Simulation summary

Q: What does Hartree-Fock give for rhombohedral Na₃Ag₃As₂ (space group #166) (at the lattice parameters of Na₃Ag₃Sb₂)?
A: The absorption edge at α = 10 μm⁻¹ is 6.130 eV, the R(589 nm) is 14.17 %, the n(589 nm) is 2.208, the k (589 nm) is 0.000, the n(193 nm) is 3.229 and the k (193 nm) is 0.730.

Q: What does HSE06 give for rhombohedral Ge₄SO₇ (space group #146)?
A: The absorption edge at α = 10 μm⁻¹ is 3.147 eV, the R(589 nm) is 19.22 %, the n(589 nm) is 2.538, the k (589 nm) is 0.224, the n(193 nm) is 2.253 and the k (193 nm) is 0.990.

Q: What does PBEsol give for trigonal Hf₂N₂Se (space group #164)?
A: The absorption edge at α = 10 μm⁻¹ is 2.582 eV, the R(589 nm) is 31.23 %, the n(589 nm) is 3.534, the k (589 nm) is 0.032, the n(193 nm) is 2.248 and the k (193 nm) is 2.108.

Q: What does ωB97X give for monoclinic HF₃ (space group #11)?
A: The absorption edge at α = 10 μm⁻¹ is 11.54 eV, the R(589 nm) is 1.250 %, the n(589 nm) is 1.252, the k (589 nm) is 0.000, the n(193 nm) is 1.276 and the k (193 nm) is 0.000.

Q: What does HSE06 give for trigonal Mg₂SiO₄ (dimagnesium silicate) (space group #164) (under uniaxial strain of -1.5% in the [1-100] direction)?
A: The absorption edge at α = 10 μm⁻¹ is 7.769 eV, the R(589 nm) is 5.411 %, the n(589 nm) is 1.606, the k (589 nm) is 0.000, the n(193 nm) is 1.762 and the k (193 nm) is 0.000.
In experiments on unstrained Mg2SiO4 (olivine), the refractive index is 1.651 (at 589 nm, mean index).

Task: estimate the PBEsol result for Cs2AuRhF6 (space group Fm-3m).
Answer: absorption edge at α = 10 μm⁻¹ 1.642 eV, R(589 nm) 21.67 %, n(589 nm) 1.895, k (589 nm) 1.138, n(193 nm) 1.660 and k (193 nm) 0.537

Task: estimate the TASK result for tetragonal VNO₅ (space group #129).
Answer: absorption edge at α = 10 μm⁻¹ 2.517 eV, R(589 nm) 19.17 %, n(589 nm) 2.555, k (589 nm) 0.077, n(193 nm) 2.265 and k (193 nm) 1.088

Q: What does r2SCAN+D3(BJ) give for trigonal AlAsSiS (space group #156) (+0.5% (0001) biaxial strain)?
A: The absorption edge at α = 10 μm⁻¹ is 2.847 eV, the R(589 nm) is 26.86 %, the n(589 nm) is 3.152, the k (589 nm) is 0.001, the n(193 nm) is 2.556 and the k (193 nm) is 2.147.

Task: estimate the r2SCAN result for orthorhombic BeHg₃SeTe₃ (space group #38) (P = 1 GPa).
Answer: absorption edge at α = 10 μm⁻¹ 1.771 eV, R(589 nm) 37.04 %, n(589 nm) 3.726, k (589 nm) 1.156, n(193 nm) 1.864 and k (193 nm) 2.054

Q: What does PBEsol give for rhombohedral Mg₂LaTaO₆ (space group #148) (P = 10 GPa)?
A: The absorption edge at α = 10 μm⁻¹ is 4.576 eV, the R(589 nm) is 14.16 %, the n(589 nm) is 2.207, the k (589 nm) is 0.000, the n(193 nm) is 2.261 and the k (193 nm) is 1.173.

Q: What does rev-vdW-DF2 give for trigonal MgAl₂SnO₆ (space group #164) (P = 4.5 GPa)?
A: The absorption edge at α = 10 μm⁻¹ is 4.773 eV, the R(589 nm) is 9.491 %, the n(589 nm) is 1.871, the k (589 nm) is 0.160, the n(193 nm) is 2.105 and the k (193 nm) is 0.324.

Task: estimate the MVS result for Pb5GeO8 (space group P-1).
Answer: absorption edge at α = 10 μm⁻¹ 3.105 eV, R(589 nm) 18.91 %, n(589 nm) 2.539, k (589 nm) 0.000, n(193 nm) 1.850 and k (193 nm) 1.236